Computed values

Compound & Symmetry & Functional & V/N [Å3/atom] \\
\hline
K$_{2}$ZnGeSe$_{4}$ & No. 125 & r2SCAN meta-GGA & 26 \\